First-principles data

Compound, Symmetry, System, Method, Result
AlB2-type TaB2, P6/mmm, "Au substituting for Ta, 1 in 24", DFT-r2SCAN, density of states within about 0.4 eV of the Fermi level 0.291 states/eV per atom
MnAgIn₂Se₄, I-42m, "antimony replacing selenium, 1 in 16", DFT-r2SCAN, lattice constant a 6.206 Å; lattice constant c 11.87 Å; mean distance from the doped site to its 4 nearest neighbours 2.724 Å; change in volume per atom 0.541 %
Y₅AuTe₄(001), I4/m, 6.1 Å film, r2SCAN+SOC, work function 3.26 eV
VCrPt₆, P4/mmm, -, optPBE-vdW, density of states within about 0.4 eV of the Fermi level 0.991 states/eV per atom; spin polarisation near the Fermi level 54.78 %; largest spin moment on one atom 2.939 μB
Mo₇CrN₈, P3m1, "tungsten replacing molybdenum (site 3 of 3), 1 in 14", PBEsol+DMFT, largest lasting moment of a d shell in the paramagnet 0.450 μB; largest instantaneous moment of a d shell 1.912 μB
HfIrNi, P2₁/m, -, DFT-r2SCAN, volume 15.6 Å³ per atom
ferroelectric LiNbO₃, R3c, "silicon replacing lithium, 12.5% Si", MS-B86bl, net spin moment of the cell 3 μB; largest spin moment on one atom 0.402 μB
ordered In₀.₁₂₅Ga₀.₃₇₅Al₀.₅Sb, C2, -, DFT-HSE06, calculated band gap 1.00 eV